Relaxed structures from a DFT study of interstitial C near the interface of Al2O3 on 4H-SiC(0001)

They can include metastable forms and reference structures, such as a clean host or a free molecule. Learned potentials proposed many of the starting structures, and made any amorphous part.

A periodic cell (Al50C76H4O81Si75, charge -2), relaxed in r2SCAN:
286
Lattice="11.0974 0 0 -0.4268 11.0892 0 0.2194 0.2714 24.2736" pbc="T T T"
C 4.27 4.336 0.035
C 8.176 0.776 0.123
C 10.321 3.054 0.225
C 7.304 3.722 0.216
C 6.504 6.649 0.162
C 3.441 7.476 0.188
C 0.444 8.171 0.21
C 5.589 9.609 0.16
C 0.061 0.064 0.287
C 5.173 1.473 0.308
C 8.684 8.891 0.25
C 2.586 10.436 0.276
C 2.202 2.308 0.37
C 1.3 5.203 0.381
C 9.459 5.95 0.424
Si 4.729 6.095 0.582
Si 6.481 0.237 0.814
Si 8.597 2.504 0.803
Si 5.588 3.237 0.842
Si 6.888 8.38 0.776
Si 0.455 1.814 0.895
Si 7.711 5.434 0.897
Si 1.733 6.979 0.862
Si 3.934 9.168 0.88
Si 0.874 9.864 0.888
Si 9.005 10.66 0.852
Si 3.485 1.044 0.973
Si 2.666 4.033 1.008
Si 9.914 7.669 0.995
Si 10.709 4.717 1.06
C 4.596 5.705 2.3
C 6.483 0.264 2.731
C 8.593 2.502 2.732
C 6.95 8.48 2.692
C 3.89 9.256 2.747
C 3.451 1.048 2.817
C 0.469 1.764 2.783
C 5.605 3.17 2.756
C 7.7 5.466 2.773
C 1.774 6.949 2.758
C 9.876 7.682 2.846
C 0.923 9.892 2.779
C 9.045 10.661 2.751
C 2.558 3.943 2.859
C 10.705 4.718 2.887
Si 5.964 4.965 3.348
Si 1.75 0.532 3.416
Si 9.866 1.287 3.397
Si 6.885 1.988 3.372
Si 3.896 2.768 3.436
Si 8.969 4.23 3.428
Si 3.072 5.709 3.383
Si 8.127 7.189 3.411
Si 2.224 8.658 3.413
Si 10.307 9.416 3.417
Si 7.354 10.166 3.375
Si 4.33 10.934 3.402
Si 0.889 3.465 3.468
Si 0.076 6.459 3.454
C 4.82 6.559 3.519
Si 5.262 8.216 3.51
C 1.757 0.536 5.312
C 9.872 1.287 5.303
C 6.888 1.999 5.285
C 3.893 2.764 5.331
C 0.894 3.478 5.346
C 9.007 4.231 5.318
C 6.054 4.9 5.289
C 2.966 5.676 5.317
C 0.049 6.46 5.335
C 8.138 7.199 5.312
C 2.208 8.668 5.316
C 10.303 9.421 5.31
C 7.339 10.165 5.288
C 4.317 10.926 5.303
C 5.221 8.114 5.404
Si 4.754 6.248 5.577
Si 6.464 0.29 5.914
Si 3.465 1.05 5.931
Si 0.477 1.765 5.941
Si 8.577 2.51 5.924
Si 5.615 3.242 5.933
Si 10.716 4.726 5.939
Si 7.705 5.455 5.92
Si 1.771 6.929 5.942
Si 9.857 7.689 5.926
Si 0.919 9.894 5.931
Si 9.025 10.657 5.925
Si 2.605 3.993 5.952
Si 6.906 8.467 5.979
Si 3.897 9.217 5.98
C 6.448 0.287 7.812
C 3.462 1.037 7.825
C 0.485 1.767 7.833
C 8.576 2.512 7.822
C 5.61 3.251 7.826
C 2.616 3.987 7.842
C 10.72 4.73 7.832
C 7.738 5.48 7.812
C 4.754 6.227 7.761
C 1.763 6.947 7.836
C 9.87 7.701 7.814
C 0.912 9.898 7.827
C 9.016 10.653 7.819
C 6.897 8.44 7.859
C 3.881 9.19 7.866
Si 8.143 0.783 8.441
Si 5.176 1.534 8.435
Si 10.287 2.997 8.438
Si 7.31 3.773 8.45
Si 4.338 4.522 8.409
Si 9.437 5.98 8.444
Si 6.436 6.696 8.435
Si 3.491 7.427 8.431
Si 10.728 11.127 8.442
Si 2.197 2.273 8.458
Si 1.338 5.22 8.454
Si 0.483 8.168 8.454
Si 8.591 8.925 8.463
Si 5.601 9.657 8.478
Si 2.607 10.412 8.476
C 8.121 0.777 10.346
C 5.176 1.543 10.314
C 10.274 2.984 10.328
C 4.331 4.486 10.333
C 9.461 5.998 10.325
C 8.584 8.934 10.344
C 10.728 11.115 10.333
C 2.199 2.276 10.376
C 7.325 3.791 10.376
C 1.333 5.204 10.369
C 6.471 6.696 10.351
C 3.46 7.439 10.358
C 0.487 8.162 10.36
C 5.589 9.652 10.394
C 2.606 10.425 10.385
Si 0.476 1.76 10.912
Si 8.555 2.5 10.896
Si 5.62 3.268 10.915
Si 2.633 4.004 10.942
Si 10.699 4.727 10.944
Si 4.766 6.213 10.945
Si 8.999 10.653 10.917
Si 6.406 0.292 10.992
Si 3.487 1.065 10.972
Si 7.789 5.534 11.033
Si 1.761 6.917 10.965
Si 9.865 7.717 10.972
Si 6.877 8.41 11.007
Si 3.876 9.156 10.965
Si 0.905 9.882 10.962
H 0.495 1.71 12.39
H 4.724 6.181 12.442
O 10.602 4.671 12.532
O 6.184 0.357 12.632
O 8.432 2.442 12.566
O 5.614 3.201 12.598
O 2.779 4.022 12.634
O 1.834 6.871 12.64
O 9.755 7.89 12.634
O 6.917 8.27 12.611
O 3.745 9.251 12.629
O 0.877 9.693 12.615
O 9.07 10.738 12.557
O 3.634 1.16 12.657
O 8.028 5.676 12.679
Al 4.243 10.832 13.478
Al 4.024 2.923 13.554
Al 9.339 4.142 13.639
Al 8.127 7.422 13.562
Al 9.56 1.069 13.745
Al 6.902 2.364 13.746
Al 2.012 8.497 13.673
Al 10.161 9.448 13.692
Al 2.55 5.442 13.914
O 10.312 2.647 14.134
O 10.47 11.14 14.42
O 7.96 1.038 14.613
O 5.137 1.97 14.646
O 7.731 3.775 14.596
O 8.698 8.913 14.623
O 2.711 10.154 14.609
O 3.934 4.415 14.73
O 2.875 7.102 14.734
O 0.469 8.778 14.785
O 2.018 1.692 14.889
Al 1.086 11.064 14.868
Al 0.695 2.823 15.046
O 1.263 4.571 14.957
O 9.756 5.257 15.037
O 5.149 10.467 15.137
O 7.609 6.827 15.239
Al 7.936 5.144 15.724
Al 6.679 11.192 15.779
Al 0.13 5.509 15.97
Al 3.82 9.623 16.068
Al 4.73 1.395 16.25
Al 8.134 8.391 16.221
Al 4.434 4.413 16.416
Al 2.834 7.175 16.49
O 10.94 2.412 16.624
O 0.968 6.905 16.627
Al 0.362 8.631 16.611
O 0.576 10.687 16.616
O 6.223 4.395 16.763
O 4.529 8.005 16.822
O 6.39 1.391 16.894
O 2.313 8.896 16.864
O 7.359 10.021 16.892
O 3.463 11.132 17.019
O 4.041 2.794 17.134
O 9.689 8.463 17.152
O 8.886 5.08 17.304
O 3.243 5.546 17.268
Al 0.218 0.963 17.547
O 0.337 4.717 17.628
Al 6.831 2.956 17.701
Al 10.024 3.587 17.745
O 7.277 7.449 17.712
Al 1.91 10.467 17.853
O 8.513 2.646 18.084
Al 5.614 7.777 18.218
O 1.834 1.13 18.35
Al 1.866 5.181 18.415
Al 8.639 6.49 18.353
O 9.636 11.246 18.518
Al 3.272 2.131 18.58
O 0.571 9.069 18.598
Al 7.114 10.317 18.677
O 5.529 9.494 18.865
Al 9.893 9.081 18.988
O 10.618 2.631 19.221
O 2.364 3.569 19.201
O 4.609 1.188 19.431
Al 9.133 1.474 19.396
O 6.141 3.463 19.361
O 9.83 7.235 19.409
O 2.653 10.055 19.373
O 7.364 0.816 19.536
O 5.351 6.461 19.519
O 8.171 9.293 19.595
O 8.134 5.503 19.742
O 1.671 6.446 19.675
Al 4.292 10.471 19.659
Al 1.769 8.416 19.812
Al 6.47 5.123 19.946
Al 0.994 2.841 20.107
Al 5.892 2.044 20.457
O 3.403 8.156 20.517
Al 9.436 6.273 20.913
O 10.195 9.734 20.887
O 1.487 1.352 21.005
Al 4.4 6.912 21.086
O 9.599 1.181 21.196
O 0.663 4.179 21.181
Al 1.496 5.806 21.432
Al 8.53 9.194 21.399
O 4.523 10.34 21.416
Al 11.129 0.269 21.485
O 1.352 9.043 21.497
O 4.363 2.509 21.561
O 3.398 5.46 21.561
O 11.016 6.827 21.732
O 8.296 7.408 21.663
O 7.179 2.338 21.786
O 6.466 5.16 21.765
O 5.738 7.892 21.824
O 9.244 4.682 22.006
Al 3.014 9.35 21.994
O 7.278 10.366 21.951
Al 2.928 1.406 22.125
Al 8.248 0.951 22.393
Al 7.641 3.96 22.533
Al 6.91 6.803 22.535
Al 5.761 9.603 22.478
Al 3.87 4.007 22.567
Al 0.018 8.48 22.565
Al 10.839 4.197 22.749
O 3.493 8.028 23.027
O 2.732 10.932 23.006
O 0.403 0.355 23.129
O 2.532 2.781 23.149
O 9.394 9.14 23.093
O 1.235 5.246 23.215
H 5.362 1.725 23.488
H 9.734 6.275 23.61

A periodic cell (Al50C76H4O81Si75, charge -1, net moment 1 μB), relaxed in r2SCAN:
286
Lattice="11.0974 0 0 -0.4268 11.0892 0 0.2194 0.2714 24.2736" pbc="T T T"
C 6.673 6.643 0.074
C 8.185 0.859 0.167
C 10.354 3.129 0.238
C 7.36 3.764 0.191
C 0.34 8.306 0.175
C 5.546 9.669 0.232
C 0.025 0.147 0.32
C 5.187 1.495 0.343
C 1.335 5.324 0.345
C 8.588 8.967 0.289
C 2.204 2.389 0.383
C 9.521 6.02 0.414
C 2.536 10.586 0.386
C 3.224 7.773 0.453
Si 6.495 0.285 0.838
Si 8.63 2.568 0.807
Si 5.653 3.241 0.787
Si 6.83 8.389 0.781
Si 0.457 1.887 0.905
Si 2.691 4.139 0.912
Si 7.796 5.475 0.852
Si 1.597 7.139 0.869
Si 0.826 9.964 0.917
Si 8.971 10.725 0.876
Si 3.479 1.157 1.019
Si 10.749 4.799 1.04
Si 9.852 7.765 0.976
Si 3.855 9.36 0.976
C 4.134 6.767 1.161
C 4.564 6.452 2.644
C 8.586 2.591 2.736
C 5.574 3.351 2.702
C 6.846 8.493 2.72
C 6.449 0.372 2.755
C 0.469 1.869 2.795
C 2.609 4.114 2.791
C 7.702 5.543 2.751
C 1.649 7.053 2.794
C 9.825 7.777 2.841
C 3.852 9.329 2.843
C 0.867 9.994 2.804
C 8.992 10.732 2.776
C 3.446 1.148 2.857
C 10.694 4.81 2.876
Si 5.944 5.12 3.269
Si 1.729 0.627 3.431
Si 9.843 1.368 3.404
Si 6.871 2.113 3.358
Si 3.886 2.884 3.417
Si 0.896 3.586 3.439
Si 8.964 4.306 3.418
Si 2.95 5.858 3.407
Si 8.108 7.272 3.395
Si 5.128 8.078 3.395
Si 2.143 8.767 3.425
Si 10.257 9.502 3.431
Si 7.284 10.222 3.382
Si 4.317 11.011 3.447
Si -0.005 6.552 3.469
C 5.962 5.091 5.219
C 1.731 0.621 5.318
C 9.84 1.368 5.305
C 6.849 2.11 5.271
C 3.868 2.859 5.308
C 0.886 3.579 5.324
C 8.971 4.316 5.31
C 2.993 5.814 5.306
C 0.01 6.54 5.346
C 8.118 7.28 5.296
C 5.14 8.031 5.296
C 2.153 8.756 5.323
C 10.263 9.501 5.319
C 7.278 10.229 5.288
C 4.298 10.99 5.329
Si 6.433 0.381 5.918
Si 3.439 1.127 5.93
Si 0.453 1.851 5.934
Si 8.548 2.594 5.922
Si 5.577 3.358 5.892
Si 2.587 4.086 5.936
Si 10.685 4.808 5.939
Si 7.681 5.557 5.896
Si 4.705 6.306 5.91
Si 1.72 7.033 5.949
Si 9.824 7.773 5.934
Si 6.844 8.511 5.926
Si 3.863 9.257 5.935
Si 0.875 9.983 5.939
Si 8.981 10.729 5.925
C 6.426 0.367 7.805
C 3.438 1.114 7.814
C 0.457 1.84 7.818
C 8.544 2.584 7.814
C 5.584 3.343 7.793
C 2.589 4.068 7.826
C 10.69 4.796 7.824
C 7.697 5.549 7.792
C 4.717 6.288 7.808
C 1.729 7.014 7.835
C 9.832 7.768 7.811
C 6.845 8.503 7.814
C 3.864 9.244 7.829
C 0.881 9.969 7.821
C 8.982 10.723 7.812
Si 11.126 0.107 8.439
Si 8.12 0.853 8.441
Si 5.154 1.609 8.419
Si 2.166 2.341 8.448
Si 10.259 3.062 8.43
Si 4.302 4.561 8.443
Si 9.407 6.043 8.438
Si 8.55 8.993 8.445
Si 7.282 3.84 8.451
Si 1.302 5.285 8.464
Si 6.427 6.774 8.45
Si 3.438 7.515 8.457
Si 0.444 8.241 8.453
Si 5.574 9.731 8.463
Si 2.584 10.476 8.453
C 8.105 0.834 10.34
C 5.154 1.605 10.295
C 10.251 3.034 10.304
C 4.307 4.542 10.347
C 9.427 6.045 10.314
C 6.436 6.761 10.335
C 0.454 8.218 10.342
C 8.55 8.988 10.322
C 10.708 11.171 10.324
C 2.176 2.333 10.357
C 7.294 3.844 10.377
C 1.303 5.257 10.376
C 3.434 7.502 10.355
C 5.57 9.719 10.374
C 2.586 10.473 10.354
Si 3.462 1.107 10.944
Si 0.453 1.816 10.904
Si 8.542 2.554 10.892
Si 5.595 3.313 10.941
Si 10.66 4.767 10.942
Si 8.983 10.7 10.912
Si 6.392 0.357 10.977
Si 2.603 4.051 10.956
Si 7.75 5.592 11.03
Si 4.739 6.277 10.953
Si 1.726 6.979 10.966
Si 9.832 7.764 10.953
Si 6.851 8.476 11.005
Si 3.863 9.225 10.961
Si 0.887 9.932 10.96
H 0.481 1.773 12.379
H 4.714 6.247 12.444
O 10.533 4.641 12.52
O 9.076 10.744 12.55
O 6.201 0.448 12.626
O 3.601 1.167 12.619
O 8.446 2.473 12.557
O 5.582 3.183 12.617
O 2.769 4.021 12.639
O 1.802 6.937 12.618
O 9.724 7.908 12.607
O 6.891 8.339 12.605
O 3.778 9.32 12.61
O 0.881 9.726 12.602
O 7.928 5.758 12.654
Al 4.252 10.887 13.521
Al 3.99 2.832 13.565
Al 8.076 7.426 13.552
Al 6.892 2.268 13.7
Al 9.349 4.003 13.653
Al 2.01 8.471 13.667
Al 10.15 9.41 13.685
Al 9.581 0.988 13.801
Al 2.566 5.328 13.99
O 10.332 2.559 14.177
O 10.469 11.064 14.464
O 7.962 0.973 14.6
O 5.062 1.775 14.616
O 7.708 3.705 14.57
O 8.677 8.89 14.62
O 2.723 10.083 14.621
O 2.889 6.986 14.729
O 0.468 8.729 14.733
O 3.927 4.265 14.762
O 2.042 1.582 14.893
Al 1.091 10.957 14.914
O 1.254 4.459 14.962
O 9.746 5.171 14.99
Al 0.725 2.704 15.094
O 7.625 6.784 15.235
O 5.158 10.388 15.153
Al 7.956 5.082 15.684
Al 6.699 11.108 15.775
Al 0.097 5.407 15.956
Al 3.822 9.505 16.078
Al 8.151 8.339 16.23
Al 4.732 1.221 16.268
Al 4.442 4.25 16.448
Al 2.818 7.05 16.499
Al 0.354 8.54 16.54
O 0.923 6.814 16.556
O 11.028 2.25 16.672
O 0.61 10.534 16.655
O 6.223 4.284 16.774
O 2.276 8.752 16.805
O 6.407 1.302 16.876
O 4.523 7.912 16.853
O 7.365 9.951 16.906
O 9.716 8.44 17.134
O 3.488 10.961 17.093
O 4.053 2.618 17.166
O 8.927 4.99 17.248
O 3.252 5.404 17.236
Al 0.306 0.802 17.618
O 0.363 4.606 17.593
Al 6.864 2.853 17.697
Al 10.075 3.47 17.742
O 7.291 7.361 17.716
Al 1.94 10.164 17.97
O 8.558 2.56 18.071
Al 5.639 7.721 18.229
Al 8.662 6.384 18.309
Al 1.908 4.991 18.386
O 1.912 0.823 18.476
Al 3.304 1.903 18.618
O 9.68 11.157 18.579
Al 7.119 10.274 18.688
O 0.58 9.028 18.76
O 5.578 9.4 18.93
Al 9.885 9.016 19.011
O 10.674 2.565 19.229
O 2.37 3.366 19.151
O 6.134 3.356 19.348
O 9.871 7.147 19.315
O 2.875 9.403 19.325
Al 9.194 1.417 19.418
O 7.387 0.8 19.511
O 4.623 0.945 19.525
O 1.797 6.312 19.561
O 5.326 6.421 19.592
O 8.183 9.256 19.593
O 8.183 5.4 19.684
Al 4.292 10.24 19.792
Al 6.527 5.022 19.921
Al 1.639 8.243 20.061
Al 1.02 2.778 20.169
Al 6.013 1.906 20.442
Al 9.579 6.217 20.84
O 1.526 1.278 21.037
O 10.115 9.627 21.018
Al 4.243 6.465 21.069
O 9.71 1.199 21.204
O 0.732 4.17 21.177
O 3.375 4.966 21.38
Al 1.633 5.82 21.396
O 2.862 7.516 21.364
Al 8.258 9.13 21.438
O 0.121 6.965 21.528
O 4.34 9.921 21.54
Al 10.746 11.263 21.508
O 4.464 2.241 21.623
O 1.358 9.332 21.617
O 7.298 2.429 21.749
O 6.611 5.128 21.692
O 8.547 7.271 21.703
O 6.546 8.479 21.706
O 7.214 10.731 21.933
O 9.39 4.678 21.978
Al 2.942 1.243 22.157
Al 8.373 1.116 22.427
Al 6.934 6.916 22.369
Al 3.948 3.745 22.521
Al 7.765 4.028 22.485
Al 10.968 8.606 22.455
Al 2.935 9.057 22.472
Al 5.834 9.823 22.532
O 5.003 6.787 22.589
Al 10.94 4.196 22.736
O 9.201 9.221 23.138
O 0.389 0.417 23.166
O 2.565 2.678 23.154
O 1.254 5.336 23.19
O 2.796 10.872 23.16
H 5.369 1.736 23.524
H 9.746 6.344 23.597
Si 5.198 6.217 24.138
C 4.556 4.507 24.226

A periodic cell (Al50C76H4O81Si75, charge -1, net moment 1 μB), relaxed in r2SCAN:
286
Lattice="11.0974 0 0 -0.4268 11.0892 0 0.2194 0.2714 24.2736" pbc="T T T"
C 8.137 0.761 0.128
C 10.313 3.044 0.218
C 7.248 3.693 0.245
C 6.479 6.622 0.213
C 0.425 8.176 0.206
C 5.572 9.583 0.211
C 0.063 0.069 0.311
C 4.296 4.398 0.347
C 3.429 7.469 0.305
C 8.666 8.897 0.269
C 2.561 10.419 0.32
C 5.149 1.459 0.399
C 2.162 2.28 0.408
C 1.285 5.198 0.373
C 9.431 5.935 0.422
Si 6.459 0.215 0.847
Si 8.574 2.503 0.759
Si 4.755 6.167 0.827
Si 6.882 8.36 0.798
Si 8.98 10.659 0.849
Si 7.702 5.394 0.896
Si 1.695 6.974 0.863
Si 3.907 9.165 0.93
Si 0.857 9.846 0.916
Si 3.459 1.03 1.004
Si 0.421 1.823 0.952
Si 5.586 3.212 0.988
Si 2.607 4.013 1.019
Si 10.685 4.703 1.034
Si 9.895 7.656 0.971
C 8.583 2.489 2.734
C 6.896 8.402 2.731
C 6.459 0.259 2.766
C 0.462 1.77 2.829
C 7.713 5.434 2.8
C 4.731 6.195 2.754
C 1.739 6.934 2.784
C 9.866 7.673 2.84
C 3.879 9.171 2.806
C 0.894 9.891 2.803
C 9.013 10.644 2.76
C 3.447 1.023 2.857
C 5.594 3.216 2.86
C 2.597 3.981 2.875
C 10.705 4.71 2.883
Si 1.736 0.526 3.448
Si 9.843 1.278 3.42
Si 6.893 1.987 3.415
Si 8.983 4.202 3.438
Si 6.011 4.961 3.431
Si 3.032 5.723 3.432
Si 8.148 7.165 3.416
Si 5.177 7.919 3.39
Si 2.174 8.657 3.429
Si 10.28 9.407 3.428
Si 7.308 10.126 3.395
Si 4.327 10.881 3.44
Si 3.889 2.75 3.48
Si 0.89 3.486 3.486
Si 0.046 6.446 3.463
C 1.748 0.531 5.336
C 9.855 1.278 5.323
C 6.88 2 5.321
C 8.997 4.221 5.336
C 6.013 4.975 5.327
C 3.036 5.718 5.331
C 0.048 6.45 5.348
C 8.15 7.184 5.317
C 5.171 7.927 5.302
C 2.18 8.664 5.325
C 10.286 9.415 5.32
C 7.305 10.135 5.302
C 4.318 10.885 5.33
C 3.886 2.752 5.359
C 0.899 3.489 5.363
Si 6.455 0.279 5.945
Si 9.857 7.688 5.944
Si 6.874 8.417 5.944
Si 3.892 9.158 5.948
Si 9.004 10.642 5.942
Si 3.459 1.025 5.959
Si 0.468 1.763 5.961
Si 8.573 2.502 5.96
Si 5.604 3.246 5.952
Si 2.61 3.991 5.968
Si 10.709 4.723 5.965
Si 7.723 5.463 5.951
Si 4.743 6.209 5.955
Si 1.757 6.942 5.963
Si 0.899 9.895 5.951
C 6.445 0.284 7.832
C 3.462 1.033 7.84
C 0.478 1.769 7.844
C 8.57 2.513 7.849
C 5.607 3.259 7.84
C 10.716 4.73 7.848
C 7.733 5.477 7.836
C 4.746 6.214 7.848
C 1.76 6.941 7.848
C 9.862 7.698 7.824
C 6.871 8.426 7.838
C 3.889 9.164 7.843
C 0.906 9.894 7.835
C 9.005 10.651 7.828
C 2.615 3.994 7.853
Si 8.142 0.782 8.47
Si 5.176 1.533 8.458
Si 2.19 2.269 8.476
Si 10.283 2.998 8.461
Si 7.305 3.77 8.492
Si 4.326 4.486 8.48
Si 1.331 5.219 8.484
Si 9.438 5.981 8.467
Si 6.459 6.701 8.488
Si 3.465 7.443 8.485
Si 0.474 8.168 8.469
Si 8.579 8.927 8.466
Si 5.595 9.654 8.492
Si 2.61 10.402 8.475
Si 10.722 11.126 8.457
C 5.175 1.551 10.327
C 10.273 2.993 10.339
C 9.458 6.005 10.336
C 8.58 8.945 10.345
C 10.731 11.12 10.338
C 8.124 0.786 10.367
C 2.197 2.281 10.386
C 7.31 3.797 10.41
C 4.326 4.487 10.378
C 1.334 5.21 10.385
C 6.468 6.704 10.38
C 3.46 7.446 10.385
C 0.487 8.163 10.359
C 5.587 9.657 10.402
C 2.611 10.419 10.374
Si 0.473 1.766 10.924
Si 8.556 2.514 10.922
Si 9.006 10.665 10.947
Si 6.408 0.303 11.009
Si 3.487 1.06 10.977
Si 5.606 3.261 10.998
Si 2.622 4.005 10.991
Si 10.698 4.735 10.959
Si 4.763 6.218 10.984
Si 1.754 6.924 10.995
Si 9.867 7.728 10.982
Si 6.881 8.428 11.024
Si 3.877 9.17 10.998
Si 0.91 9.883 10.961
Si 7.792 5.54 11.063
H 0.486 1.73 12.4
O 10.603 4.69 12.54
H 4.727 6.197 12.478
O 6.198 0.38 12.638
O 3.614 1.132 12.644
O 8.451 2.481 12.58
O 9.786 7.92 12.633
O 6.941 8.308 12.621
O 0.894 9.691 12.605
O 9.12 10.78 12.579
O 5.572 3.169 12.662
O 2.745 4.029 12.668
O 8.04 5.7 12.695
O 1.841 6.895 12.656
O 3.744 9.279 12.652
Al 4.28 10.885 13.537
Al 8.176 7.498 13.574
Al 3.808 2.802 13.714
Al 9.33 4.204 13.656
Al 2.06 8.555 13.689
Al 10.264 9.508 13.713
Al 9.613 1.123 13.77
Al 6.897 2.396 13.755
Al 2.587 5.487 13.94
O 10.321 2.722 14.178
O 10.598 11.235 14.395
O 7.993 1.078 14.595
O 7.73 3.811 14.61
O 8.783 8.976 14.617
O 2.762 10.279 14.62
O 2.152 1.919 14.732
O 5.057 1.879 14.703
O 2.946 7.171 14.711
O 3.885 4.383 14.794
O 0.532 8.825 14.813
O 1.244 4.695 14.933
Al 1.201 11.253 14.901
Al 0.734 2.952 15.033
O 9.725 5.39 15.003
O 5.256 10.396 15.1
O 7.599 6.928 15.219
Al 7.88 5.237 15.692
Al 6.71 11.224 15.754
Al 0.109 5.658 15.908
Al 3.911 9.684 16.071
Al 8.201 8.451 16.208
Al 4.795 1.52 16.41
Al 4.422 4.465 16.476
Al 2.914 7.264 16.47
O 11.115 2.489 16.628
O 1.054 6.973 16.622
Al 0.467 8.706 16.643
O 0.754 10.927 16.643
O 6.235 4.512 16.689
O 4.596 8.07 16.817
O 2.38 8.986 16.844
O 6.507 1.492 16.861
O 7.427 10.069 16.867
O 3.61 11.172 17.038
O 9.77 8.52 17.128
O 3.277 5.658 17.234
O 4.18 2.885 17.346
O 8.786 5.061 17.265
Al 7.005 3.109 17.545
O 0.216 4.901 17.558
Al 0.41 1.137 17.705
Al 10.097 3.63 17.709
O 7.36 7.516 17.698
Al 2.059 10.606 17.873
O 8.638 2.638 18.037
Al 5.682 7.793 18.191
Al 1.794 5.34 18.283
Al 8.712 6.514 18.321
O 2.048 1.26 18.502
O 0.633 9.164 18.582
Al 7.186 10.27 18.629
O 9.824 11.254 18.576
O 5.607 9.491 18.912
Al 3.45 2.346 18.965
O 2.272 3.776 18.953
Al 9.964 9.104 18.968
O 10.77 2.631 19.159
Al 9.297 1.49 19.344
O 6.335 3.468 19.265
O 7.568 0.784 19.425
O 5.42 6.454 19.447
O 9.884 7.28 19.394
O 2.768 10.052 19.356
O 4.873 1.161 19.497
O 1.607 6.593 19.556
O 8.245 9.315 19.588
O 8.224 5.551 19.699
Al 1.825 8.488 19.794
Al 4.377 10.457 19.755
Al 6.589 5.139 19.883
Al 6.351 1.889 20.093
Al 1.226 2.771 20.057
O 3.417 8.129 20.586
O 1.068 1.161 20.918
O 3.119 2.486 20.873
Al 9.505 6.274 20.911
Al 4.454 6.846 20.995
O 10.181 9.641 20.984
O 9.426 1.194 21.226
O 0.957 4.105 21.218
Al 1.47 5.911 21.279
O 3.27 5.542 21.356
Al 8.483 9.146 21.394
O 1.401 9.146 21.493
O 4.525 10.267 21.501
Al 10.426 11.303 21.514
O 6.53 5.217 21.651
O 0.018 6.928 21.709
O 8.343 7.396 21.718
O 6.885 2.192 21.778
O 5.76 7.828 21.837
O 9.546 4.792 21.876
Al 3.057 9.282 22.05
O 7.23 10.322 21.954
Al 3.174 3.86 22.085
Al 2.181 1.096 22.284
Al 8.091 0.942 22.408
Al 6.946 6.737 22.539
Al 0.027 8.551 22.498
Al 5.745 9.519 22.522
Al 6.576 3.77 22.734
Al 10.925 4.153 22.676
O 0.515 0.421 23.118
O 3.565 8.011 23.148
O 9.37 9.228 23.128
O 2.705 10.856 23.077
O 2.318 2.585 23.199
C 4.712 4.093 23.223
O 1.345 5.19 23.202
H 5.278 1.726 23.582
H 9.692 6.187 23.603
